Formula	Symmetry	Case	Method	Remark	A_iso(²⁵Mg) [MHz]	Axial component b of the ²⁵Mg hyperfine tensor (A∥ = A_iso + 2b) [MHz]
MgO	Fm-3m	B on Mg's site next to Ga on Mg's site, charge +1, spin 1/2, about Cs symmetry, nucleus: Mg with 6 O at 2.04 to 2.12 Å and 1 B at 2.53 Å, 2.53 Å from the atom with the most spin	r2SCAN on HSE06 geometries	this charge is never the stable one; the isotropic part lacks core polarization	-4.04	-0.14
monoclinic HfO2	-	Mg–Ti defect pair (Mg_Hf–Ti_Hf), charge -1, spin 1/2, about C1 symmetry, nucleus: Mg with 6 O at 2.09 to 2.28 Å, part of the defect, 2.16 Å from the atom with the most spin	PBEsol on HSE06 geometries	this charge is never the stable one; the isotropic part lacks core polarization	2.10	-0.17